rutile TiO2 (P4_2/mnm, tetragonal), Ta_Ti, charge 0, spin 1/2, about C2v symmetry, nucleus: Ti with 6 O at 1.86 to 2.03 Å, 2.86 Å from the atom with the most spin, the lower in isotropic coupling's size of 2 such by DD-PBE0 on HSE06 geometries (remark: hardly checked against measurements for such a metal; the defect's images may have set the spin's place; much of the isotropic part may be the PAW potential's error; the orbital term is left out, and may be large) -> isotropic ⁴⁷Ti hyperfine coupling a 3.09 MHz
monoclinic HfO2 (P2_1/c, monoclinic), Ti_Hf–Zr_Hf pair, charge -1, spin 1/2, about C1 symmetry, nucleus: Ti with 7 O at 2.03 to 2.32 Å, part of the defect and with the most spin by HSE06 (remark: transition-metal guests' couplings missed their lab check; much of the isotropic part may be the PAW potential's error; the orbital term is left out, and may be large) -> isotropic ⁴⁷Ti hyperfine coupling a 43.5 MHz
wurtzite AlN (P63mc), Ti on Al's site next to interstitial H, charge +1, spin 1/2, about Cs symmetry, nucleus: Ti with 4 N at 1.94 to 2.14 Å, part of the defect and with the most spin by r2SCAN on HSE06 geometries (remark: transition-metal guests' couplings missed their lab check; this charge is never the stable one; much of the isotropic part may be the PAW potential's error; the orbital term is left out, and may be large; in a test radical the isotropic part was over 25% off the all-electron value) -> isotropic ⁴⁷Ti hyperfine coupling a 27.3 MHz
Ge, Ti_i, at the measured lattice, charge +1, spin 3/2, about Td symmetry, nucleus: Ti with 10 Ge at 2.57 to 2.88 Å, part of the defect and with the most spin by DD-PBE0 on HSE06 geometries (remark: transition-metal guests' couplings missed their lab check; much of the isotropic part may be the PAW potential's error; the orbital term is left out, and may be large) -> isotropic ⁴⁷Ti hyperfine coupling a 13.0 MHz
bixbyite In2O3 (Ia-3), C on O's site next to Ti on In's site, charge +2, spin 1/2, on the In site with 6 O at a mean 2.19 Å, about C1 symmetry, nucleus: Ti with 5 O at 1.97 to 2.07 Å and 1 C at 1.99 Å, part of the defect, 1.99 Å from the atom with the most spin by r2SCAN on HSE06 geometries (remark: transition-metal guests' couplings missed their lab check; in a test radical the isotropic part was over 25% off the all-electron value) -> isotropic ⁴⁷Ti hyperfine coupling a 4.08 MHz, axial ⁴⁷Ti hyperfine coupling b (A∥ = a + 2b) 1.08 MHz
tetragonal SrTiO3 (I4/mcm, tetragonal), Os_Ti, charge +1, spin 3/2, about C1 symmetry, nucleus: Ti with 6 O at 1.87 to 2.04 Å, 3.93 Å from the atom with the most spin, mean of 3 alike by DD-PBE0 on HSE06 geometries (remark: hardly checked against measurements for such a metal; some of the distortion may be the host's own) -> isotropic ⁴⁷Ti hyperfine coupling a 0.66 MHz, axial ⁴⁷Ti hyperfine coupling b (A∥ = a + 2b) -0.05 MHz
m-ZrO2, Ti_Zr–Vac_O pair, charge +1, spin 1/2, on the O site with 3 Zr at a mean 2.09 Å, about C1 symmetry, nucleus: Ti with 6 O at 1.95 to 2.33 Å, part of the defect and with the most spin by HSE06 (remark: transition-metal guests' couplings missed their lab check; much of the isotropic part may be the PAW potential's error; the orbital term is left out, and may be large) -> isotropic ⁴⁷Ti hyperfine coupling a 27.1 MHz